DFT results

[GW (G0W0 from HSE06)] CaSr3S4 [No. 123]: calculated min. direct gap = 4.427 eV
[mBJ] Mg3ZnO4 [P3m1], -2% uniaxial strain along [0001]: calculated min. direct gap = 3.939 eV
[LDA (VWN)] LaYO3 [No. 156], -2.25% biaxial strain in the (0001) plane: calculated min. direct gap = 4.370 eV
[HSE] AlSiCN [P3m1], -2.4% biaxial strain in the (0001) plane: calculated min. direct gap = 5.556 eV
[HSE] CdHgZn2S4 [No. 82]: calculated min. direct gap = 2.057 eV
[DD-r2SCANH] ScSiTe3 [No. 162]: calculated min. direct gap = 1.750 eV
[HSE] MgMoN2 [P63/mmc], +2% uniaxial strain along [0001]: calculated min. direct gap = 2.481 eV
[r2SCAN+D3(BJ)] Ba5TeSe4 [No. 71]: calculated min. direct gap = 2.264 eV
[r2SCAN+SOC] HfZrS3Te [Cm], +1.5% biaxial strain in the (100) plane: calculated min. direct gap = 0.415 eV
[HSE] Zn4OTe3 [No. 215], +3% biaxial strain in the (001) plane (remark: doubtful): calculated min. direct gap = 0.378 eV
[HSE] GaAl2BP4 [No. 160]: calculated min. direct gap = 1.878 eV
[B3PW91] K2Ag2ThS4 [No. 12], +0.8% uniaxial strain along [100]: calculated min. direct gap = 2.852 eV